Calculated properties

rev-vdW-DF2 predicts that the surface step cyclo[CH(SiCl)CHCHCHCH]* → cyclo[CH(Si)CHCHCHCH]* + Cl* on the Ni-terminated δ-Ni$_{2}$Si(100) surface, axes b < a < c (remark: not checked against measurements) has a reaction energy for separately adsorbed reactants and products of -0.34 eV.

rev-vdW-DF2 predicts that dissociation of adsorbed CHCHCHCHC into CHCCHCHC* and H* on Al-terminated θ-CuAl$_{2}$(001) (remark: not checked against measurements) has a reaction energy for separately adsorbed reactants and products of -0.10 eV.

r2SCAN+rVV10//rev-vdW-DF2 predicts that the reaction COH* → OH* + C* on Al/Sc-terminated Al3Sc(111) (remark: not checked against measurements; an adsorbed atom has sunk below the surface) has a reaction energy for separately adsorbed reactants and products of -2.48 eV.

r2SCAN+rVV10//rev-vdW-DF2 predicts that Ir(CH$_{2}$CHCH)* → Ir* + CH$_{2}$CHCH* on the Ir(111) surface (remark: this method puts whole depositions too far uphill) has a reaction energy for separately adsorbed reactants and products of 0.16 eV.

optB88-vdW//rev-vdW-DF2 predicts that the splitting of SiCl$_{3}$OH* into SiCl$_{3}$* and OH* on the Mo$_{3}$Si(110) surface with silicon as the outermost layer (remark: not checked against measurements) has a reaction energy for separately adsorbed reactants and products of -0.61 eV.

r2SCAN+rVV10 predicts that the reaction HfCl4 → HfCl3* + Cl* on Pt(111) (clean surface) (A = 1.07 nm² per cell) (remark: not checked against measurements; its electronic state is in doubt) has a ΔE$_{r}$ for forming the adsorbed products from the non-interacting reactants of -1.99 eV.

rev-vdW-DF2 predicts that the reaction CHCCHC* → 2 CHC* on Ru(0001) precovered with 3.9 O per nm² (1.02 nm² cell) (remark: not checked against measurements) has a reaction energy for separately adsorbed reactants and products of 0.51 eV.

rev-vdW-DF2//r2SCAN+rVV10 predicts that the reaction O-H* + Hf(NMe2)4 → O-Hf(NMe2)3* + HNMe2 (Hf(NMe2)4 = tetrakis(dimethylamido)hafnium) at a full inhibitor layer of acetylacetone (enol) (bound by Hacac + OH* → C5H7O2* + H2O; 3.1 per nm²) on amorphous Ta$_{2}$O$_{5}$ with 4.7 OH per 100 Å² of surface (A = 1.27 nm² per cell) (remark: not checked against measurements; one patch of a glass that a learned potential made; the separated products may be too high; the slab has a lower form) has an E(separated products) − E(separated reactants) of -1.47 eV.

r2SCAN+rVV10 gives the reaction O-H* + RuCpEt(CO)2 → O-RuEt(CO)2* + CpH (RuCpEt(CO)2 = dicarbonyl(cyclopentadienyl)(ethyl)ruthenium) at a full inhibitor layer of (dimethylamino)trimethylsilane (bound by SiMe3(NMe2) + H* → SiC3H9* + C2H7N; 2.8 per nm²) on amorphous SiO$_{2}$ with 4.1 OH per 100 Å² of surface (A = 1.45 nm² per cell) (remark: not checked against measurements; one patch of a glass that a learned potential made; the slab has a lower form) a ΔE$_{r}$ for forming the adsorbed products from the non-interacting reactants of 2.11 eV.

RPBE//rev-vdW-DF2 gives *BHI → *BH + *I over Mo(110) (remark: not checked against measurements) a reaction energy for separately adsorbed reactants and products of -0.92 eV.

RPBE//r2SCAN+rVV10 gives the reaction H* + H* → H2(g) (recombinative desorption) at neighbouring atoms of two dimers in one row (Si-H and Si-H) on Si(001)-2x1:H containing one surface Sn atom, placed at the closest like site that is not a bonded neighbour of the reaction site (A = 2.36 nm² per surface cell) (remark: not checked against measurements) a reaction energy to the separated products of 2.09 eV, a reaction energy with products still adsorbed of 2.11 eV and an energy of desorption of the gaseous product of -0.02 eV.

rev-vdW-DF2 predicts that the reaction IrCp(CO)2* + H* → Ir(CO)2* + CpH* on Al/Ir-terminated IrAl(110) (remark: this method puts whole depositions too far uphill) has a reaction energy for separately adsorbed reactants and products of -0.29 eV.

rev-vdW-DF2 on r2SCAN+rVV10 geometries predicts that the reaction Si-O + H2 → Si-H + H-O of one molecule with one Si-O bond in OSG network (SiCOH) of composition Si$_{32}$C$_{16}$O$_{48}$H$_{32}$ whose bridging units are 25% CH$_{2}$ (one bond selected for low E$_{TS}$, r = 1.63 Å, θ(Si–O–Si) = 127°, nearest neighbors of attacked Si: 3 O and 1 C, of leaving O: 2 Si) (remark: the same calculation in r2SCAN+rVV10 missed its lab check on reaction energies; the glass is a bond-switching model) has an energy of reaction from the separated gas molecule and glass, negative when energetically favored of 1.60 eV.

rev-vdW-DF2//r2SCAN+rVV10 gives the reaction Ru(chd)(CO)3 → Ru(chd)(CO)2* + CO (Ru(chd)(CO)3 = tricarbonyl(1,3-cyclohexadiene)ruthenium) on Mo native oxide, modeled as a-MoO$_{3}$ with 4.1 OH/nm² (A = 1.46 nm² per cell) (remark: not checked against measurements; one patch of a glass that a learned potential made) an E(separated products) − E(separated reactants) of 0.07 eV.

rev-vdW-DF2 predicts that SiI$_{4}$(a) → SiI$_{3}$(a) + I(a) on CoSi(100)-Co/Si (remark: not checked against measurements; an adsorbate has partly split) has a reaction energy for separately adsorbed reactants and products of -0.12 eV.

r2SCAN+rVV10 predicts that the reaction WCl4* → WCl3* + Cl* (further dissociation; following WCl5 → WCl4* + Cl*; the grafted W is bonded to four W of the surface) on clean tungsten (110) surface (A = 1.13 nm² per surface cell) (remark: not checked against measurements) has a reaction energy to the product, at the best site found of 0.07 eV.

RPBE//rev-vdW-DF2 gives the reaction NH2N* → NH2* + N* on Cu(111) (remark: not checked against measurements) a reaction energy for separately adsorbed reactants and products of 0.19 eV.

r2SCAN+rVV10//rev-vdW-DF2 gives *Al(C$_{2}$H$_{5}$)$_{3}$ + *TaCl$_{5}$ → *Al(C$_{2}$H$_{5}$)$_{3}$Cl + *TaCl$_{4}$ on Al-terminated Al$_{3}$Ta(110) (remark: this method puts whole depositions too far uphill; the program warned about an electronic state) a reaction energy for separately adsorbed reactants and products of -0.45 eV.

HSE06-D3(BJ)//r2SCAN+rVV10 predicts that the etch step (*N)2SiF2 + HF(g) → (*N)SiF3 + *NH (HF breaking the Si-N back bond; once the site has reacted with 1 HF; the site also has a dative bond to *NH2) on β-phase Si$_{3}$N$_{4}$ (0001) surface functionalized with fluorine at 6.0 atoms/nm² and NH at 6.0 groups/nm² (simulation cell of 1.50 nm²) (remark: not checked against measurements; other bonds change too) has a reaction energy from separated reactants to product of -1.49 eV and a product energy relative to the separated reactants at the best site found of -1.49 eV.

r2SCAN+rVV10//rev-vdW-DF2 predicts that SiCl$_{3}$N(CH$_{3}$)$_{2}$* → N(CH$_{3}$)$_{2}$* + SiCl$_{3}$* on Ru/Si-terminated RuSi(110) with the CsCl structure (remark: not checked against measurements) has a reaction energy for separately adsorbed reactants and products of -0.45 eV.

rev-vdW-DF2//r2SCAN+rVV10 predicts that the reaction O-H* + Hf(NEtMe)4 → O-Hf(NEtMe)3* + HNEtMe (Hf(NEtMe)4 = tetrakis(ethylmethylamido)hafnium) on Cu2O(100) with 5.6 bridging OH per nm² (a model of copper's native oxide) (1.43 nm² cell) (remark: not checked against measurements) has a ΔE$_{r}$ for forming the adsorbed products from the non-interacting reactants of -2.00 eV, an E(separated products) − E(separated reactants) of -1.56 eV and an energy required to desorb the gaseous product of 0.43 eV.

HSE06-D3(BJ)//r2SCAN+rVV10 gives the reaction O-H* + HfCl4 → O-HfCl3* + HCl at a full inhibitor layer of (dimethylamino)trimethylsilane (bound by SiMe3(NMe2) + H* → SiC3H9* + C2H7N; 3.0 per nm²) on hydroxylated m-ZrO$_{2}$($\bar{1}$11) surface (4.5 bridging OH/nm²) (A = 1.33 nm² per cell) (remark: not checked against measurements; the separated products may be too high) an E(separated products) − E(separated reactants) of 1.76 eV.

rev-vdW-DF2//r2SCAN+rVV10 gives the etch step *Hf + *OH + HI(g) → *Hf-I + H2O(g) (HI turning OH into H2O) on aminated m-HfO$_{2}$(001) with 3.8 bridging NH$_{2}$ and 3.8 bridging OH per nm² (surface area of 1.06 nm² per cell) (remark: not checked against measurements; other bonds change too; the surface is metastable, as it has a lower form) an energy of reaction between the separated reactants and the separated products of 0.86 eV, an energy of the adsorbed products relative to the separated reactants, before desorption of -1.24 eV and a ΔE$_{des}$ of the gaseous product of 2.09 eV.

r2SCAN+rVV10//rev-vdW-DF2 gives the splitting of Al(CH$_{3}$)$_{2}$F* into Al(CH$_{3}$)F* and CH$_{3}$* on the RuAl(100) surface with aluminum as the outermost layer (remark: this method puts whole depositions too far uphill) a reaction energy for separately adsorbed reactants and products of 0.73 eV.